Simulation summary

ZrPt2In [#225]; PBEsol; lowest optical-branch frequency at the BZ center (negative for an imaginary mode): 44.44 cm⁻¹
La2NiZn [#38]; PET-OMat-S (machine-learned potential); lowest optical-branch frequency at the BZ center (negative for an imaginary mode): 53.14 cm⁻¹
Zr4Mo [I4/m]; PET-OMAD-S (machine-learned potential); lowest optical-branch frequency at the BZ center (negative for an imaginary mode): 70.69 cm⁻¹
CsRbSn2O3 [R-3m], at 3 GPa; PBEsol; lowest optical-branch frequency at the BZ center (negative for an imaginary mode): 55.07 cm⁻¹
BeHgS2 [#8], +1.5% (001) biaxial strain, out-of-plane dimension fixed; r2SCAN; lowest optical-branch frequency at the BZ center (negative for an imaginary mode): 23.50 cm⁻¹; orientationally averaged electronic relative permittivity εr,∞: 6.699; directionally averaged long-wavelength refractive index: 2.588
ordered MgSe0.4Te0.6 [#119]; vdW-DF-C09; lowest optical-branch frequency at the BZ center (negative for an imaginary mode): 36.05 cm⁻¹
TiRhCu [#15]; HSE06; lowest optical-branch frequency at the BZ center (negative for an imaginary mode): 65.47 cm⁻¹
Ru2Co2Ni [#10], -3% (001) biaxial strain, out-of-plane dimension fixed; r2SCAN; lowest optical-branch frequency at the BZ center (negative for an imaginary mode): 88.94 cm⁻¹